Calculated properties

When the gas-phase ligand-exchange reaction SiHF3 + SiH4 → SiH2F2 + SiH3F is calculated with ωB97X-D3(BJ), the length of the new silicon–hydrogen bond in the first reaction product is 1.47 angstrom, the Si-H Mayer BO (bond formed, product 1) is 0.95, the Hirshfeld atomic charge of silicon in product 1 is 0.53 e, the interatomic distance R(Si-F) of the newly created bond in the second product is 1.61 angstrom, the Si-F Mayer BO (bond formed, product 2) is 1.06 and the net charge on Si in the second product from Hirshfeld population analysis is 0.43 e.
When an O atom (in C8H21HfO4; bonded to H, C and Hf) of reacted Hf(OEt)4 (turned into C8H21HfO4 (with H from the slab, on Ru)) on Ru(0001), with a full layer of H in fcc hollows (coverage 0.63 per nm²) is calculated with r2SCAN ΔSCF on r2SCAN+rVV10 geometries (remark: not checked against measurements; other products may be lower), the core-level O 1s binding-energy shift (relative to O bonded to C and Hf in gaseous Hf(OEt)4, a mean over 4 such atoms, after adding the adsorbate-free surface's work function) is 1.59 eV, the initial-state part of the O 1s shift (relative to O bonded to C and Hf in gaseous Hf(OEt)4, a mean over 4 such atoms, after adding the adsorbate-free surface's work function) is 2.74 eV and the final-state (screening) part of the O 1s shift (relative to O bonded to C and Hf in gaseous Hf(OEt)4, a mean over 4 such atoms, after adding the adsorbate-free surface's work function) is -1.15 eV.
When the Vac(N)–Ca(Al) complex in wurtzite aluminum nitride (P63mc, #186) (spin magnetic moments of 1 and 0 μB in charge states -1 and -2, respectively) is calculated with DFT-HSE06 (remark: such values missed their lab check), the relaxation energy in charge state -1, from the equilibrium geometry of charge state -2 is 0.74 eV, the HR factor, q = -1, starting at the q = -2 geometry is 13, the effective vibrational energy ħΩ of the charge -1 state along the -1/-2 configuration coordinate is 48 meV, the relaxation energy in charge state -2, from the equilibrium geometry of charge state -1 is 0.70 eV, the HR factor, q = -2, starting at the q = -1 geometry is 12 and the effective vibrational energy ħΩ of the charge -2 state along the -1/-2 configuration coordinate is 49 meV.
When the reaction AsH2C(CH3)3(g) → AsHC(CH3)3* + H* (dissociative adsorption; AsHC(CH3)3 goes to the Ge atom and H to the Sn atom) at the two atoms of one dimer (bare Ge and bare Sn) on adsorbate-free Ge(001)-(2×1) (2.56 nm² slab cell) is calculated with r2SCAN+rVV10 (remark: this method missed its lab check on barriers), the transition-state energy relative to the adsorbed state is 0.90 eV, the TS energy vs. separated reactants is -0.46 eV and the ΔE‡_rev is 1.02 eV.
We ran HSE06 on r2SCAN geometries on an O atom (bonded to 2 In and 2 Ga; 2.71 Å from the defect) at interstitial H (charge +1; as a hydroxyl; nearest metals In at 2.4 Å, In at 2.6 Å, Ga at 3.0 Å, In at 3.1 Å and In at 3.3 Å) in amorphous multicomponent oxide with In, Ga and Zn cations in a mole ratio of 3:2:1 (remark: such values missed their lab check; a learned potential made the glass) and found that its ¹⁷O NMR quadrupolar coupling parameter C_Q is 3.83 MHz.
When interstitial Pt in wurtzite GaN (P63mc) (charge +1, spin 1/2, about C1 symmetry, nucleus: Ga with 4 N at 1.89 to 2.10 Å and 1 Pt at 2.45 Å, 2.45 Å from the atom with the most spin) is calculated with DD-PBE0 on HSE06 geometries, the ∫(ρ↑ − ρ↓) dV over the atom's Voronoi cell is 0.001 electrons.
We ran optB88-vdW//rev-vdW-DF2 on a MoBr4 adsorbate on Si-terminated Mo3Si(110) bearing 5.9 I atoms nm⁻² (simulation cell of 1.35 nm² in the surface plane) (remark: the same calculation in rev-vdW-DF2 missed its lab check on clean surfaces; an adsorbed state may be short-lived; it may split as it lands; it binds differently on the clean surface) and found that its coverage-induced change in adsorption energy from the clean surface (positive if weaker) is 2.96 eV.
When the etch reaction PbF2(s) + 2 CH3OH(g) → Pb(OCH3)2(g) + 2 HF(g) of PbF2 (bulk) (Fm-3m) is calculated with ωB97M-V//r2SCAN+rVV10 (remark: only r2SCAN+rVV10 has a lab check's verdict), the overall reaction energy per atom removed is 3.56 eV.